compound	space group	theory	result
YZrN$_{2}$	I4$_{1}$/amd	DFT (r2SCAN)	ω$_{log}$ 31.1 meV; clean-limit London penetration depth (r2SCAN) 42 nm; ξ$_{0}$ (clean limit, r2SCAN) 112 nm; relative width of the superconducting gap distribution on the Fermi surface (r2SCAN functional) 37 %; twice the first moment of the Eliashberg function α²F(ω) in r2SCAN 925 meV²
LiIrBe$_{2}$	Fm$\bar{3}$m	DFT-PBEsol	ω$_{log}$ 18.6 meV; intrinsic London penetration depth 30 nm; clean-limit coherence length 1016 nm; electron–phonon coupling constant times mean square phonon energy 528 meV²
PdSbAs	P2$_{1}$3	DFT-PBEsol	ω$_{log}$ 13.5 meV; electron–phonon coupling constant times mean square phonon energy 79 meV²
ReO$_{2}$I$_{2}$	I4/mmm	DFT-PBEsol	ω$_{log}$ 10.0 meV; intrinsic London penetration depth 65 nm; clean-limit coherence length 74 nm; Fermi-surface variation of the superconducting energy gap Δ 80 %; electron–phonon coupling constant times mean square phonon energy 595 meV²
Mg$_{2}$PtSi	P6$_{3}$/mmc	DFT-PBEsol	ω$_{log}$ 17.2 meV; electron–phonon coupling constant times mean square phonon energy 150 meV²
SrPtH$_{3}$	I4/mcm	DFT-PBEsol	ω$_{log}$ 34.6 meV; intrinsic London penetration depth 49 nm; clean-limit coherence length 924 nm; Fermi-surface variation of the superconducting energy gap Δ 61 %; electron–phonon coupling constant times mean square phonon energy 2916 meV²
LaThBe$_{4}$C$_{4}$	P4/mmm	DFT-PBEsol	ω$_{log}$ 22.8 meV; intrinsic London penetration depth 76 nm; clean-limit coherence length 76 nm; Fermi-surface variation of the superconducting energy gap Δ 52 %; electron–phonon coupling constant times mean square phonon energy 1133 meV²
ReAl	P4/nmm	DFT-PBEsol	ω$_{log}$ 18.1 meV; electron–phonon coupling constant times mean square phonon energy 79 meV²